Simulation summary

According to r2SCAN+rVV10, Na$_5$KH$_4$F$_2$ (space group #164) has a formation energy of -1.18 eV/atom.
According to r2SCAN+rVV10, Li3AlF6 (space group R-3m) has a formation energy of -3.44 eV/atom. In experiments on Li3AlF6 (B), the formation enthalpy is -808.7 kcal/mol (298 K).
At the DFT (r2SCAN) level, A15 Nb3Ge (space group Pm-3n) shows a formation energy of -0.33 eV/atom.
At the r2SCAN+rVV10 level, CdLi$_4$P$_2$ (space group #160) shows a formation energy of -0.68 eV/atom.
According to r2SCAN+rVV10, CaTe$_2$Br (space group #63) has a formation energy of -1.27 eV/atom.
According to DFT (r2SCAN), cubic antiperovskite Li$_3$HS has a formation energy of -1.04 eV/atom.
According to DFT (r2SCAN), Fe4ZnB4 (space group P-4m2) has a formation energy of -0.22 eV/atom.
According to DFT (r2SCAN), CuIrB (space group #43) has a formation energy of -0.21 eV/atom.
According to r2SCAN+rVV10, CaSiC (space group Cmcm) has a formation energy of -0.23 eV/atom.
According to r2SCAN+rVV10, LuTe3 (space group Cmcm) has a formation energy of -0.94 eV/atom.
According to DFT (PBEsol), Cu$_3$S$_2$ (space group #113) has a formation energy of -0.22 eV/atom.
At the DFT (r2SCAN) level, TaBO4 (space group I41/a) shows a formation energy of -2.72 eV/atom.